First-principles data

We ran EAM (force field) on CoNi3Ag2 [#156] and found that its V/N is 13.4 Å³/atom. When IrPt2PdSi4 [#6] is calculated with DFT-r2SCAN, the D(E) averaged from about 0.2 eV below to about 0.2 eV above EF is 0.219 states/eV per atom. When TiV2Mn [#225] is calculated with DFT-r2SCAN (remark: doubtful: a missing or small moment may come from starting with too little spin, or none), the elastic constant C44 is 26.08 GPa. We ran DFT-r2SCAN on Tl3ErV2O8 [#164] and found that its calculated band gap is 2.64 eV. When CaYCu4 [#216] is calculated with DFT-r2SCAN, the bulk elastic modulus is 81 GPa. We ran N12 on Cu4InSn2Sb [#25] and found that its V/N is 17.8 Å³/atom. When SrV2O5 [Pmmn] is calculated with DFT-PBEsol, the Debye temperature (elastic) is 448.1 K. We ran TPSS on MgLaIrGe2 [#119] (+2.4% uniaxial strain along [001]) and found that its D(E) averaged from about 0.2 eV below to about 0.2 eV above EF is 0.467 states/eV per atom, its E_strain is 4.571 meV/atom and its uniaxial normal stress (compression negative) is 3.098 GPa. We ran DFT (LDA) on KBaSb [#216] and found that its bulk elastic modulus is 23 GPa. When Ag2InSbSe4 [#67] is calculated with DFT-r2SCAN, the mass per unit volume is 6.881 g/cc, the mean nearest-neighbour distance is 2.786 angstrom, the lattice parameter along the a axis is 8.064 angstrom, the cell length b is 11.38 angstrom and the unit cell dimension c is 8.082 angstrom. When Cu3Au-type PtNi3 is calculated with TPSS, the reflectance at 589 nm is 70.71 %, the n at 589 nm is 2.388, the extinction coefficient at 589 nm is 4.598, the n at 193 nm is 1.360 and the extinction coefficient at 193 nm is 1.796. When Pb3O2Br2 [C2/m] is calculated with DFT-PBEsol, the harmonic mean of the directional hole effective masses is 0.682 m_0. When Ge4Sn2Te3Se3 [#12] is calculated with DFT-PBEsol, the V/N is 25.3 Å³/atom. We ran DFT-r2SCAN on Ba3P2O2Se6 [P-3m1] (on the lattice of Ba3P2O2S6) and found that its mean nearest-neighbour distance is 2.111 angstrom and its mean distance between the Se site and its first-shell neighbors is 2.183 angstrom. When ordered Cd0.25Zn0.75O [#166] is calculated with r²SCAN+D4 (remark: doubtful: it includes the strain energy of another functional's geometry), the formation energy is -1.50 eV/atom. When Sc3WHf3N8 [R-3m] is calculated with MACE-MPA-0 (machine-learned potential) (remark: without LO-TO splitting), the top zone-centre optical mode is 571 cm-1. When Co2CuPtTi2Si6 [#6] is calculated with DFT-r2SCAN (remark: doubtful: the cell's symmetry or starting geometry may have kept it from a lower structure), the V/N is 14.9 Å³/atom. We ran DFT-HSE06 on La4Ge2SSe [Cmmm] and found that its Debye temperature (elastic) is 281.7 K. We ran WC on Sc2TaC2 [C2/c] and found that its D(E) averaged from about 0.2 eV below to about 0.2 eV above EF is 0.432 states/eV per atom. We ran DFT-r2SCAN on zinc-blende HgSe [F-43m] and found that its lattice parameter along the a axis is 6.193 angstrom, its mass per unit volume is 7.817 g/cc, its mean nearest-neighbour distance is 2.682 angstrom, its minimum distance from Hg to its nearest neighbors is 2.682 angstrom and its longest Hg bond length in the first coordination shell is 2.682 angstrom. Experimentally, it has a = 6.085 Å (tiemannite, synthetic, X-ray diffraction) and a density of 8.25 g/cm³ (sphalerite). When CuAsSe4 [#15] is calculated with PET-OMAD-S (machine-learned potential) (remark: doubtful: it relaxed to a cell whose proportions differ from the given one's by over 8%; without LO-TO splitting), the top zone-centre optical mode is 323 cm-1. When CdLa2MnO6 [#146] (R3 order with 71% unlike pairs) is calculated with DFT-PBEsol, the largest single-site spin moment (m_max) is 2.522 μB and the total-energy difference E − E(ordered R-3) is 134.9 meV/atom. We ran DFT-PBEsol on Fe4Pt4Ni [#139] (at 8 GPa) and found that its relative volume change is -3.232 %. When BaScTe2F [#123] is calculated with RPA@r²SCAN, the formation energy is -2.34 eV/atom.